Crystal; Symmetry; System; Functional; Remark; Result
IrCo4Pt; P-3m1; (10-10) surface, 11.3 Å film; DFT (r2SCAN); -; electron work function 4.8 eV
MgZrAg; P4/nmm; (110) surface, 11.6 Å film; optB88-vdW; doubtful: it includes the strain energy of another functional's geometry; specific surface energy 1.5 J/m²
tetragonal GeSi2Sn; P-4m2; erbium replacing tin, 1-in-8 replacement; DFT (r2SCAN); doubtful; "total magnetic moment per cell 3.111 μ_B; highest spin magnetic moment among all atomic sites 2.917 μ_B"
rhombohedral AuNi2Sb2Sn2; R-3m; (10-11) surface, t_film = 11.0 Å; DFT (r2SCAN); -; electron work function 4.4 eV
hexagonal GaGeRu6; P-6m2; -; DFT (r2SCAN); doubtful: the average over energy may be far from the value at the Fermi level itself, and can even change the other way; electronic density of states near the Fermi level (within about 0.4 eV) 1.270 states/eV per atom
Rh7In3; P-1; -; SG4; -; electronic density of states near the Fermi level (within about 0.4 eV) 1.139 states/eV per atom
Cd4Zn4S7Te; Pm; Al substituting for Zn (site 1 of 4), 1 in 8; DFT (LDA); -; calculated energy gap between occupied and unoccupied states 0.000 eV
cubic LiPdScSn; F-43m; (110) surface, t_film = 4.6 Å; hybrid DFT (HSE06); -; electron affinity χ 2.7 eV
BaZnSi; P63/mmc; -; DFT (r2SCAN); -; electronic density of states near the Fermi level (within about 0.4 eV) 0.309 states/eV per atom
monoclinic C3O2Ti6; C2/m; -; optB86b-vdW+U; -; electronic density of states near the Fermi level (within about 0.4 eV) 0.378 states/eV per atom
B2 RuV; Pm-3m; (110) surface, t_film = 8.4 Å; WC; doubtful: it includes the strain energy of another functional's geometry; specific surface energy 2.6 J/m²
MnCo2Ga8; Cmmm; (110) surface, 12.8 Å film; DFT (PBEsol); -; magnetic moment per atom 0.2 μ_B/atom
monoclinic Al3Si2Y2; C2/m; -; OFR2; -; electronic density of states near the Fermi level (within about 0.2 eV) 0.293 states/eV per atom
tetragonal AlCuTi4; P4/mmm; neutral Cu(Ti) defect (next to 4 Al and 8 Ti), 24-site supercell, all Δμ = 0 relative to the elemental phases; vdW-DF; doubtful: it includes the strain energy of another functional's geometry; defect formation energy 0.3 eV
tetragonal As2Ga4InSb3; I-4m2; (100) surface, t_film = 4.3 Å; DFT (r2SCAN); -; ionization potential (IP) 4.8 eV
orthorhombic La5Si2Te; Fmmm; -; PBEsol+D3(BJ); -; electronic density of states near the Fermi level (within about 0.4 eV) 1.205 states/eV per atom
tetragonal Mo4V5; I4/mmm; (110) surface, t_film = 6.4 Å; hybrid DFT (HSE06); -; electron work function 4.8 eV
monoclinic AlBGaP3; Cm; neutral V(Ga) defect (site 2 of 2), 36-atom host supercell; DFT (r2SCAN); -; "mean outward NN displacement Δr around the defect -0.106 Å; largest displacement of a host atom 0.241 Å"
Mo2V2S7Se; P3m1; -; r2SCAN+D3(BJ); -; "lattice parameter along the a axis 3.186 Å; c-axis length 24.56 Å"
orthorhombic AgBr3ClRb2; Amm2; neutral V(Ag) defect, 28-atom host supercell; r2SCAN+rVV10; -; electronic density of states near the Fermi level (within about 0.4 eV) 0.460 states/eV per atom
NiAu3As8; R-3; neutral As vacancy (next to 1 As, 2 Au and 1 Ni), 24-atom cell; DFT (r2SCAN); -; electronic density of states near the Fermi level (within about 0.4 eV) 0.409 states/eV per atom
orthorhombic BaCu3O4; Cmmm; vanadium substituting for Cu (site 1 of 2), 1 of 12 replaced; DFT (PBEsol); -; "electronic density of states near the Fermi level (within about 0.4 eV) 0.356 states/eV per atom; spin polarisation of the electronic states near the Fermi level -14.75 %; total magnetic moment per cell 3.381 μ_B; highest spin magnetic moment among all atomic sites 0.399 μ_B"
VIr3; Pm-3m; Cd substituting for V, 1 in 8; DFT (r2SCAN); -; electronic density of states near the Fermi level (within about 0.4 eV) 0.601 states/eV per atom
monoclinic C5Ta2WZr2; Cm; Ti(Zr) defect (site 2 of 2), 1 of 6 replaced; DFT (r2SCAN); -; "lattice parameter along the a axis 5.523 Å; unit-cell parameter b 3.189 Å; c-axis length 13.14 Å; average of the 6 shortest interatomic distances from the doping site 2.260 Å; change in average atomic volume -1.389 %"